First-principles data

RuCuGa4 (Pmmm); PBE; density of states within about 0.2 eV of the Fermi level: 0.350 states/eV per atom
beta-tin Ge; LDA; density of states within about 0.2 eV of the Fermi level: 0.385 states/eV per atom; mean Fermi velocity: 13.46 10⁵ m/s; shear modulus (Hill average): 38.87 GPa; Young's modulus (Hill average): 101.0 GPa; energy relative to the P63/mmc structure: 156.6 meV/atom [experiment: Ge (Fd-3m): shear modulus 54.8 GPa, Young's modulus 132 GPa]
MgGe2SnTe5 (P3m1), -0.5% axial strain in the [0001] direction; rev-vdW-DF2; density of states within about 0.2 eV of the Fermi level: 0.611 states/eV per atom; energy relative to the unstrained cell: 0.034 meV/atom; uniaxial stress, positive in tension: -0.163 GPa
TiN (Fm-3m), in the ZrN lattice; r2SCAN; density of states within about 0.2 eV of the Fermi level: 0.592 states/eV per atom; mean Fermi velocity: 5.435 10⁵ m/s
TiV2Si6 (C222); SCAN; density of states within about 0.2 eV of the Fermi level: 0.312 states/eV per atom
HfRhGe (P-62m), pressure: 2 GPa; LAK; density of states within about 0.2 eV of the Fermi level: 0.548 states/eV per atom
ordered Ta0.5Nb0.5Ru (I4/mmm), pressure: 5 GPa; LDA; density of states within about 0.2 eV of the Fermi level: 1.081 states/eV per atom; mean Fermi velocity: 4.163 10⁵ m/s
SnSSe (P63mc); LDA; density of states within about 0.2 eV of the Fermi level: 0.402 states/eV per atom
Pd2GeBi (Cm), uniaxial strain ∥ [100]: +1%, transverse dimensions constant; PBE; density of states within about 0.2 eV of the Fermi level: 0.360 states/eV per atom; energy relative to the unstrained cell: 0.460 meV/atom; uniaxial stress, positive in tension: 1.172 GPa
HfTiSe4 (P-3m1), +2% uniaxial strain along [11-20]; LDA; density of states within about 0.2 eV of the Fermi level: 0.210 states/eV per atom
Pt3Se4Te2, sheet, both in-plane lattice constants changed by +2%; PBE; density of states within about 0.2 eV of the Fermi level: 0.281 states/eV per atom
ordered Zr0.5Ti0.5N (P4/mmm); PW91; density of states within about 0.2 eV of the Fermi level: 0.410 states/eV per atom; mean Fermi velocity: 7.394 10⁵ m/s
FeCo2Ni (R-3m); PBEsol; density of states within about 0.2 eV of the Fermi level: 1.171 states/eV per atom; mean Fermi velocity: 2.612 10⁵ m/s; spin polarisation near the Fermi level: -70.19 %; largest spin moment on one atom: 2.471 μB
NaSb (P4/mmm); PBE+D3; density of states within about 0.2 eV of the Fermi level: 0.307 states/eV per atom; mean Fermi velocity: 11.74 10⁵ m/s
TiNb2CN2 (P-6m2); PBEsol; density of states within about 0.2 eV of the Fermi level: 0.676 states/eV per atom; Drude plasma energy (mean over directions): 4.222 eV; Drude plasma energy (in the basal plane): 4.436 eV; Drude plasma energy (along c): 3.757 eV; resistivity times mean free path, ρλ (mean over directions): 9.219 10⁻¹⁶ Ω m²; resistivity times mean free path, ρλ (in the basal plane): 8.179 10⁻¹⁶ Ω m²
1T-NiTe2 (P-3m1); PBE+D3(BJ); density of states within about 0.2 eV of the Fermi level: 0.533 states/eV per atom; mean Fermi velocity: 6.173 10⁵ m/s
CoFeN2 (P-4m2); PBE; density of states within about 0.2 eV of the Fermi level: 0.626 states/eV per atom; mean Fermi velocity: 3.325 10⁵ m/s
ordered Sn0.125Si0.375Ge0.5 (R3m), (10-10) in-plane biaxial strain of -3.6%; LDA; density of states within about 0.2 eV of the Fermi level: 0.092 states/eV per atom; mean in-plane stress, positive in tension: -6.107 GPa
Al2Pt (Fm-3m), on the lattice of Al2Cu; vdW-DF-cx; density of states within about 0.2 eV of the Fermi level: 0.376 states/eV per atom; mean Fermi velocity: 10.12 10⁵ m/s
ordered Hf0.5Ti0.5Ni3 (P-6m2); PBEsol (remark: doubtful); density of states within about 0.2 eV of the Fermi level: 0.251 states/eV per atom
CoNi3Ge4 (Pm), (001) in-plane biaxial strain of -3.6%; r2SCAN; density of states within about 0.2 eV of the Fermi level: 0.312 states/eV per atom
Sc3CdB (Pm-3m), pressure: 6 GPa; PBEsol; density of states within about 0.2 eV of the Fermi level: 1.576 states/eV per atom
MoPt2-type VPt2, (100) in-plane biaxial strain of +1.2%; PBE; density of states within about 0.2 eV of the Fermi level: 0.716 states/eV per atom; mean Fermi velocity: 4.547 10⁵ m/s; energy relative to the unstrained cell: 6.373 meV/atom; mean in-plane stress, positive in tension: 5.716 GPa
TaSi4C5 (P3m1), +1.5% biaxial (0001) strain at constant perpendicular cell length; GFN1-xTB (tight binding); density of states within about 0.2 eV of the Fermi level: 0.342 states/eV per atom; energy relative to the unstrained cell: 7.112 meV/atom; mean in-plane stress, positive in tension: 6.380 GPa
Mo2Ir (Fm-3m), in the Mo2Co lattice; PBEsol; density of states within about 0.2 eV of the Fermi level: 0.744 states/eV per atom; mean Fermi velocity: 4.913 10⁵ m/s
C15 YAl2, +1% biaxial (001) strain at constant perpendicular cell length; PBE; density of states within about 0.2 eV of the Fermi level: 0.592 states/eV per atom; energy relative to the unstrained cell: 2.480 meV/atom; mean in-plane stress, positive in tension: 1.960 GPa
Fe4Co (Fmmm), uniaxial strain ∥ [100]: +3%, transverse dimensions constant; PBEsol (remark: doubtful); density of states within about 0.2 eV of the Fermi level: 0.939 states/eV per atom; energy relative to the unstrained cell: 7.864 meV/atom
TaNbW2C2N2 (Pmm2), (001) in-plane biaxial strain of +3%; r2SCAN; density of states within about 0.2 eV of the Fermi level: 0.068 states/eV per atom; mean in-plane stress, positive in tension: 23.02 GPa
Nb2Ge3C5 (R3m); revPBE; density of states within about 0.2 eV of the Fermi level: 0.362 states/eV per atom
PdTa2S4Se2, sheet, both in-plane lattice constants changed by +0.5%; PBE; density of states within about 0.2 eV of the Fermi level: 0.134 states/eV per atom; energy relative to the unstrained cell: 0.429 meV/atom; mean in-plane stress, positive in tension: 0.562 N/m
LiNbS3 (R-3c); r2SCAN (remark: doubtful); density of states within about 0.2 eV of the Fermi level: 0.060 states/eV per atom
SnTa2CGe2 (P3m1); LDA; density of states within about 0.2 eV of the Fermi level: 0.533 states/eV per atom